DFT results

DFT-HSE06 run on O vacancy with added F near the interface of amorphous Al2O3 on β-Ga2O3(-201), 1.4 Å into the a-Al2O3 from interface 1 (remark: one site in one model; a lower structure may be missing; not checked against measurements) finished: binding energy (positive if bound) relative to interstitial F 5.2 Å into the amorphous Al2O3 (Fermi level at the VBM of β-Ga2O3) = 3.73 eV, binding energy (positive if bound) relative to interstitial F 5.2 Å into the amorphous Al2O3 (Fermi level at mid-gap of β-Ga2O3) = 3.73 eV